Computed values

* monoclinic Ba2CaNbO6 [C2/m], -4.5% uniaxial strain along [100]: HSE06 hybrid DFT computed band gap 0.00 eV